{"formula": "AlSb", "sg": "F-43m", "case": "intrinsic-type stacking fault on the (111) plane, p = 2×10²⁰ cm⁻³", "xc": "PBEsol on r2SCAN geometries", "remark": "not checked against measurements", "fault energy per unit area [mJ/m²]": 21.0}
{"formula": "the intrinsic stacking fault on (111) in a random fcc Cu0.25Au0.75 alloy", "case": "without segregation", "xc": "RPBE on r2SCAN geometries", "remark": "the same calculation in r2SCAN missed its lab check", "stacking fault energy [mJ/m²]": 38.8}
{"formula": "GaP", "sg": "P63mc", "case": "(11-20) IDB*", "xc": "HSE06 on r2SCAN geometries", "remark": "not checked against measurements", "fault energy per unit area [mJ/m²]": 289}
{"formula": "BeTe", "sg": "F-43m", "case": "three-layer (111) twin lamella, upper and lower faces combined", "xc": "r2SCAN meta-GGA", "remark": "not checked against measurements", "fault energy per unit area [mJ/m²]": 23.4, "unrelaxed fault energy [mJ/m²]": 25.3}
{"formula": "ZrC", "sg": "Fm-3m", "case": "coherent twin on (111) whose composition plane is an anion layer", "xc": "RPBE on r2SCAN geometries", "remark": "not checked against measurements", "fault energy per unit area [mJ/m²]": 1771}
{"formula": "CdTe", "sg": "F-43m", "case": "coherent twin boundary on (111), a rotation twin, with 2×10²⁰ free holes per cm³", "xc": "HSE06 on r2SCAN geometries", "remark": "not checked against measurements; the cell has little or no gap", "fault energy per unit area [mJ/m²]": 4.6}
{"formula": "HfN", "sg": "Fm-3m", "case": "coherent twin boundary through the anions on (111)", "xc": "PBEsol on r2SCAN geometries", "remark": "not checked against measurements", "fault energy per unit area [mJ/m²]": 1056}
{"formula": "ZnSe", "sg": "F-43m", "case": "(110) antiphase boundary, offset in-plane from the ideal structure, free-electron density n_e = 2×10²⁰/cm³", "xc": "LDA on r2SCAN geometries", "remark": "not checked against measurements", "fault energy per unit area [mJ/m²]": 1765}
{"formula": "I2 stacking fault on (0001) in a random wurtzite Ga0.25In0.75N alloy", "case": "segregation not included", "xc": "r2SCAN meta-GGA", "remark": "this method missed its lab check", "stacking fault energy [mJ/m²]": 77.5}
{"formula": "Pb", "sg": "Fm-3m", "case": "coherent twin boundary with (111) as the twin plane", "xc": "PBEsol on r2SCAN geometries", "remark": "not checked against measurements", "fault energy per unit area [mJ/m²]": 22.0}
{"formula": "GaAs", "sg": "P63mc", "case": "I3 (T2) stacking fault on (0001)", "xc": "HSE06 on r2SCAN geometries", "remark": "not checked against measurements", "fault energy per unit area [mJ/m²]": -49.8}
{"formula": "ZnTe", "sg": "F-43m", "case": "coherent twin boundary with (111) as the twin plane, rotation twin, +3% strain along the plane normal (tension positive), mechanical work at that constant stress taken into account", "xc": "LDA on r2SCAN geometries", "remark": "not checked against measurements", "fault energy per unit area [mJ/m²]": 8.2}
{"formula": "Ru", "sg": "Fm-3m", "case": "extrinsic stacking fault on (111)", "xc": "RPBE on r2SCAN geometries", "remark": "not checked against measurements", "fault energy per unit area [mJ/m²]": -378}
{"formula": "Si", "sg": "Fd-3m", "case": "intrinsic-type stacking fault on the (111) plane, p = 2×10²⁰ cm⁻³", "xc": "r2SCAN meta-GGA", "remark": "not checked against measurements", "fault energy per unit area [mJ/m²]": 51.0}
{"formula": "intrinsic SF on (111) in random-alloy ZB Al0.5In0.5As", "case": "segregation not included", "xc": "HSE06 on r2SCAN geometries", "remark": "the same calculation in r2SCAN missed its lab check", "stacking fault energy [mJ/m²]": 22.2}
{"formula": "AlAs", "sg": "F-43m", "case": "intrinsic-type stacking fault on the (111) plane, 2% biaxial compressive strain in the plane", "xc": "r2SCAN meta-GGA", "remark": "not checked against measurements", "fault energy per unit area [mJ/m²]": 17.1}
{"formula": "InN", "sg": "P63mc", "case": "intrinsic I_1 fault on the (0001) plane, 10×10²⁰ e⁻/cm³ in the conduction band", "xc": "LDA on r2SCAN geometries", "remark": "not checked against measurements", "fault energy per unit area [mJ/m²]": 28.0}
{"formula": "Os", "sg": "P63/mmc", "case": "I2 stacking fault on (0001), under 2% tensile biaxial strain in the plane", "xc": "LDA on r2SCAN geometries", "remark": "not checked against measurements", "fault energy per unit area [mJ/m²]": 897}
{"formula": "PtCu3", "sg": "Pm-3m", "case": "coherent twin boundary with (111) as the twin plane", "xc": "RPBE on r2SCAN geometries", "remark": "not checked against measurements", "fault energy per unit area [mJ/m²]": 21.2}
{"formula": "Mo", "sg": "Im-3m", "case": "coherent twin boundary with (112) as the twin plane, 2% biaxial tensile strain in the plane", "xc": "r2SCAN meta-GGA", "remark": "not checked against measurements", "fault energy per unit area [mJ/m²]": 659}
{"formula": "InAs", "sg": "F-43m", "case": "coherent twin boundary with (111) as the twin plane, ortho-twin, ε_⊥ = −3%, work term at constant σ_⊥ included", "xc": "HSE06 on r2SCAN geometries", "remark": "not checked against measurements", "fault energy per unit area [mJ/m²]": 16.4}
{"formula": "ZnS", "sg": "F-43m", "case": "coherent twin boundary on (111), a rotation twin, under 2% tensile biaxial strain in the plane", "xc": "HSE06 on r2SCAN geometries", "remark": "not checked against measurements", "fault energy per unit area [mJ/m²]": 3.5}
{"formula": "I2 stacking fault on (0001) in a random wurtzite Ga0.75In0.25N alloy", "case": "segregation not included", "xc": "HSE06 on r2SCAN geometries", "remark": "the same calculation in r2SCAN missed its lab check", "stacking fault energy [mJ/m²]": 75.6}
{"formula": "Y", "sg": "P63/mmc", "case": "coherent twin boundary on (10-12)", "xc": "r2SCAN meta-GGA", "remark": "not checked against measurements", "fault energy per unit area [mJ/m²]": 117}